We ran PBEsol on IrSn2 (Fm-3m) and found that its density of states within about 0.4 eV of the Fermi energy is 0.441 states/eV per atom.
When Au14AgAl (P4/mmm) is calculated with TM, the density of states within about 0.4 eV of the Fermi energy is 0.302 states/eV per atom.
We ran PBEsol on the point defect Mg(Sc) in ScRhPt2 (P4/mmm) (1 in 8) and found that its density of states within about 0.4 eV of the Fermi energy is 0.788 states/eV per atom.
We ran r2SCAN+SOC on Ag substituting for Ga in V2GaC (P63/mmc) (1 in 8) and found that its density of states within about 0.4 eV of the Fermi energy is 0.571 states/eV per atom.
When the point defect Cd(Nb) in Nb3Te4 (P6_3/m) (1 in 18) is calculated with PBEsol, the density of states within about 0.4 eV of the Fermi energy is 0.446 states/eV per atom.
When the point defect Hg(Al) (site 1 of 3) in Y2Au3Al4Sn (C222) (1 in 12) is calculated with r2SCAN+SOC, the density of states within about 0.4 eV of the Fermi energy is 0.329 states/eV per atom.
We ran WC on a neutral Y-on-Pt antisite (12-fold site) in YPt3P (I4mm) (25-atom cell) and found that its density of states within about 0.4 eV of the Fermi energy is 0.431 states/eV per atom.
When the point defect Ag(Ir) (next to 8 Cu, 2 Ir and 2 Pt) in Ir3PtCu4 (C2/m) (8.33% Ag) is calculated with r2SCAN, the density of states within about 0.4 eV of the Fermi energy is 0.967 states/eV per atom.
We ran v2-sregTM on the point defect Al(Ga) (site 1 of 3) in La2Pd3InGa4 (C222) (1 in 12) and found that its density of states within about 0.4 eV of the Fermi energy is 0.584 states/eV per atom.
We ran PBEsol on a neutral Co vacancy in RuIrCo (I4mm) (27-atom cell) and found that its density of states within about 0.4 eV of the Fermi energy is 1.241 states/eV per atom, its spin polarization P close to the Fermi level is -3.39 % and its max. atomic spin moment ms is 1.097 Bohr magnetons.
We ran optB86b-vdW on Au substituting for Ir (site 1 of 2) in Ti6Ir7Al16 (Fm-3m) (1 in 7) and found that its density of states within about 0.4 eV of the Fermi energy is 0.425 states/eV per atom.
When YIr6Ge3Si (P-6m2) is calculated with LDA, the density of states within about 0.4 eV of the Fermi energy is 0.373 states/eV per atom.
We ran HSE06 on Ag substituting for Ni (site 1 of 2) in Co3Pd5Ni2 (P3m1) (25% Ag) (remark: doubtful: the cell isn't fully relaxed) and found that its density of states within about 0.4 eV of the Fermi energy is 0.475 states/eV per atom, its spin polarization P close to the Fermi level is -49.00 %, its total magnetic moment per cell is 17.8 Bohr magnetons and its max. atomic spin moment ms is 2.351 Bohr magnetons.
When Mo7RuN8 (P3m1) is calculated with r2SCAN, the density of states within about 0.4 eV of the Fermi energy is 0.355 states/eV per atom.
We ran HSE06 on AuNi5Te8 (I-4m2) and found that its density of states within about 0.4 eV of the Fermi energy is 0.465 states/eV per atom.
When LaTi2AlO6 (Pmc2_1) is calculated with PBEsol, the density of states within about 0.4 eV of the Fermi energy is 0.431 states/eV per atom.
We ran LDA on the point defect Ni(Fe) (site 5 of 5) in Mn2Fe5Co (R3m) (20% Ni) and found that its density of states within about 0.4 eV of the Fermi energy is 1.592 states/eV per atom.
We ran PBEsol on the point defect Ga(Ta) in β-Ta2N (16.7% Ga) and found that its density of states within about 0.4 eV of the Fermi energy is 0.363 states/eV per atom.
When Ni substituting for Co in HoCoIn5 (P4/mmm) (1 in 4) is calculated with TASK (remark: doubtful), the density of states within about 0.4 eV of the Fermi energy is 0.496 states/eV per atom.
When a neutral Ni vacancy (site 1 of 2) in FePdNi6 (P-6m2) (24-atom cell) is calculated with BEEF-vdW, the density of states within about 0.4 eV of the Fermi energy is 1.192 states/eV per atom, the spin polarization P close to the Fermi level is -64.59 % and the max. atomic spin moment ms is 2.923 Bohr magnetons.
When the neutral point defect V(O) (site 4 of 5) in Sc3IrO7 (C222_1) (44-atom cell) is calculated with PBEsol (remark: not the ground state; doubtful: the cells may be in different spin or electronic states, so their differences needn't come from the stated change), the density of states within about 0.4 eV of the Fermi energy is 0.356 states/eV per atom, the spin polarization P close to the Fermi level is -20.03 %, the total magnetic moment per cell is 3.85 Bohr magnetons and the max. atomic spin moment ms is 0.720 Bohr magnetons.
We ran PBEsol on the point defect Re(Pt) in Pt3In2 (P6_3/mmc) (1 in 24) and found that its density of states within about 0.4 eV of the Fermi energy is 0.317 states/eV per atom.
We ran HSE06+D3(BJ) on the neutral point defect V(Te) (site 1 of 4) in TiPt3Te8 (P-3m1) (36-atom cell) and found that its density of states within about 0.4 eV of the Fermi energy is 0.360 states/eV per atom.
When Ta4Al3 (P6/mmm) is calculated with PBEsol, the density of states within about 0.4 eV of the Fermi energy is 0.749 states/eV per atom.
We ran HSE06 on the point defect Si(C) (next to 3 Ta and 3 Ti) in TiTa5Al2C4 (P-3m1) (25% Si) and found that its density of states within about 0.4 eV of the Fermi energy is 0.267 states/eV per atom.
When the neutral point defect Pd(Au) in Pd6AuZn (P4/mmm) (32-atom cell) is calculated with LDA, the density of states within about 0.4 eV of the Fermi energy is 1.025 states/eV per atom.
We ran r2SCAN on MgPd5Te (P4/mmm) and found that its density of states within about 0.4 eV of the Fermi energy is 0.287 states/eV per atom.
We ran r2SCAN on the neutral point defect Ni(Ru) in Ru2Ir9Ni (P4/mmm) (48-atom cell) and found that its density of states within about 0.4 eV of the Fermi energy is 0.997 states/eV per atom.
When the neutral point defect V(Se) (site 1 of 3) in Ag2MnSbSe4 (Pmn2_1) (32-atom cell) is calculated with PBEsol, the density of states within about 0.4 eV of the Fermi energy is 0.243 states/eV per atom, the spin polarization P close to the Fermi level is 81.85 %, the total magnetic moment per cell is 18 Bohr magnetons and the max. atomic spin moment ms is 3.952 Bohr magnetons.
When the point defect Ga(Al) (site 1 of 6) in ordered Ta0.25Nb0.75Al3 (P2/m) (1 in 24) is calculated with HSE06, the density of states within about 0.4 eV of the Fermi energy is 0.120 states/eV per atom.
When Nb2WSe2Te4 (P3m1) is calculated with r2SCAN, the density of states within about 0.4 eV of the Fermi energy is 0.581 states/eV per atom.
When a neutral Ir interstitial in Sr3NiIrO6 (R-3c) (44-atom cell) is calculated with PBEsol (remark: doubtful: the moment doesn't fit the electron count, so bands are partly filled on this k-mesh), the density of states within about 0.4 eV of the Fermi energy is 0.536 states/eV per atom, the spin polarization P close to the Fermi level is -25.20 %, the total magnetic moment per cell is 9.536 Bohr magnetons and the max. atomic spin moment ms is 1.459 Bohr magnetons.